Compound  Space group  Theory  Result
KFeO₃  R3̄  PBEsol  largest atomic spin magnetic moment 2.103 μB
TiAlTa₂O₈  I4̄  r2SCAN  largest atomic spin magnetic moment 0.807 μB
MnHgCoF₆  P4₂nm  r2SCAN  largest atomic spin magnetic moment 4.630 μB
Rb2VBr2I4  I4/mmm  PBEsol+SOC  largest atomic spin magnetic moment 1.174 μB; maximum absolute m_orb over all atomic sites 0.030 μB